{"formula": "AuCaSrZn", "sg": "Amm2, #38", "xc": "r²SCAN", "strontium 4d density of states at the Fermi energy per eV per strontium atom": 0.72, "calcium 3d density of states at the Fermi energy per eV per calcium atom": 0.52, "gold 5d density of states at the Fermi energy per eV per gold atom": 0.043, "zinc 3d density of states at the Fermi energy per eV per zinc atom": 0.005}
{"formula": "Ce2DyK3Se6", "sg": "C2/m, #12", "xc": "r2SCAN+rVV10", "K 3p PDOS per atom integrated over occupied states": 6.0, "VBM-referenced center of mass of the occupied K 3p partial DOS [eV]": -14.38, "Ce 5d PDOS per atom integrated over occupied states": 1.7, "Ce 4f PDOS per atom integrated over occupied states": 1.2, "VBM-referenced center of mass of the occupied Ce 4f partial DOS [eV]": -0.21, "Dy 5d PDOS per atom integrated over occupied states": 1.8}
{"formula": "Ca2Ge2Rh5Sc", "sg": "P4/mbm, #127", "xc": "r²SCAN", "spectral width of the hyperbolic regime [eV]": 0.00, "⟨ε_2^inter⟩ (800–2500 nm)": 34}
{"formula": "AuInZr6", "sg": "P4/mmm, #123", "xc": "r²SCAN", "E_form [eV/atom]": -0.28}
{"formula": "Hf3PdS6", "sg": "R-3, #148", "xc": "r²SCAN", "Im ε_inter at ħω = 0.5 eV": 14, "Im ε_inter at ħω = 0.75 eV": 11, "Im ε_inter at ħω = 1 eV": 9.9, "Im ε_inter at ħω = 1.25 eV": 10, "Im ε_inter at ħω = 1.5 eV": 12, "Im ε_inter at ħω = 2 eV": 7.2}
{"formula": "CePaRb2Te4", "sg": "P2/m, #10", "xc": "HSE", "computed energy band gap [eV]": 0.00}
{"formula": "F6NO2P", "sg": "Cmmm, #65", "xc": "r2SCAN+rVV10", "energy offset between the first and second valence bands [eV]": 0.00}
{"formula": "InOSr3", "sg": "P63/mmc, #194", "xc": "r2SCAN+rVV10", "unscreened Drude plasma frequency ħω_p [eV]": 2.10, "minimum unscreened plasma energy over polarizations [eV]": 1.82, "lowest volume plasmon energy E_p [eV]": 0.94, "width of the transparency window above the plasmon [eV]": 0.00, "solar absorptance of an opaque sample [%]": 58, "visible light transmission (VLT) through a 10 nm film [%]": 39}
{"formula": "MgPd14Sn", "sg": "P4/mmm, #123", "xc": "r²SCAN", "bulk elastic modulus [GPa]": 171}
{"formula": "AuHf5Rh6", "sg": "Immm, #71", "xc": "r²SCAN", "CIE L*": 71, "CIELAB a* (+ red, − green)": 3, "b* value": 0.00, "chroma (C*_ab)": 3}
{"formula": "AlCsP2S6Se", "sg": "C2, #5", "xc": "r2SCAN+rVV10 shifted to the HSE06 gap", "direct absorption onset at α = 1 μm⁻¹ [eV]": 3.63, "computed E_onset − E_g [eV]": 0.09, "direct absorption onset at α = 10 μm⁻¹ [eV]": 3.82, "optical absorption coefficient for vertical transitions at a wavelength of 589 nm [per μm]": 0.00, "theoretical maximum power conversion efficiency of a 0.5 μm thick solar cell from direct absorption [%]": 0.8}
{"formula": "CoPZr2", "sg": "P21/m, #11", "xc": "r²SCAN", "Bader volume averaged over Zr sites [Å³]": 14.5, "Bader volume averaged over Co sites [Å³]": 17.6, "Bader volume averaged over P sites [Å³]": 20.2}
{"formula": "Zr5Ir", "sg": "C2/m", "xc": "r²SCAN", "E_form [eV/atom]": -0.31}
{"formula": "Ca2O8V3", "sg": "P63, #173", "xc": "r2SCAN+U", "splitting between the top valence band and the next same-spin band [eV]": 0.00}
{"formula": "C10H18CaCl2F2N2O4", "sg": "P21, #4", "xc": "r2SCAN+rVV10", "m_h* along a [mₑ]": 2.3, "hole effective mass along [010] [mₑ]": 24}
{"formula": "CsTl2GaF6", "sg": "R-3m", "xc": "r²SCAN", "m_h (∥ ab) [mₑ]": 1.8}
{"formula": "CmIO5", "sg": "C2/c, #15", "xc": "r²SCAN", "effective hole mass along a direction 7° from the a axis [mₑ]": 2.6, "hole effective mass along [010] [mₑ]": 5.8, "hole effective mass at 7° from the normal to the ab plane [mₑ]": 38}
{"formula": "OSeTa", "sg": "P21/c, #14", "xc": "r2SCAN+rVV10", "atomic volume [A^3/atom]": 18.1}
{"formula": "CaLiNpO5", "sg": "C2/c, #15", "xc": "r²SCAN", "E_form [eV/atom]": -2.81}
{"formula": "Cl7Na2RbSn2", "sg": "Imm2, #44", "xc": "HSE", "computed minimum direct energy gap [eV]": 2.57, "computed band gap including spin-orbit coupling [eV]": 2.38, "computed minimum direct band gap with spin-orbit coupling [eV]": 2.40}
{"formula": "Li2S4SnTh", "sg": "P2/m, #10", "xc": "r²SCAN", "distance between the nearest lithium and sulfur atoms [Å]": 2.74, "distance between the nearest thorium and sulfur atoms [Å]": 2.75, "distance between the nearest tin and sulfur atoms [Å]": 2.87}
{"formula": "Ge2BrF4", "sg": "C2", "xc": "r2SCAN+rVV10", "effective mass of electrons [mₑ]": 0.79}
{"formula": "O6Pa2Pb", "sg": "P-3m1, #164", "xc": "HSE", "computed minimum direct energy gap [eV]": 3.82, "computed band gap including spin-orbit coupling [eV]": 3.53, "computed minimum direct band gap with spin-orbit coupling [eV]": 3.53}
{"formula": "SrPdAsO6", "sg": "P312", "xc": "r²SCAN", "μ_0M [T]": 0.098, "spin polarisation at the Fermi level [%]": -98}